{"formula": "vapor-phase conversion of SiCl(CH3)3 and BH3 into SiHCl(CH3)2 and BH2CH3 by exchange of ligands", "xc": "ωB97X-D3(BJ)", "d(Si-C) for the reacting bond of reactant 1 [Å]": 1.86, "Si-C Mayer BO (reacting bond, reactant 1)": 1.15, "net charge on the Si atom in reactant 1 by Hirshfeld partitioning [e]": 0.39, "reacting B-H bond distance in reactant 2 [Å]": 1.20, "Mayer bond index for the B-H bond that reacts in the second reactant": 0.98, "boron partial charge in reactant 2 (Hirshfeld scheme) [e]": 0.18}
{"formula": "intermediate in the aqueous cleavage of the Si-C bond of Si(CH2SiH3)(OH)2-CH2SiH3 (a cluster model of SiC or SiCO) by OH⁻", "case": "3 further explicit waters, etchant at 1 mol/L, associative path; at this point: adduct", "xc": "B3LYP-D4/C-PCM", "d(Si–C) for the bond to the leaving group [Å]": 1.894}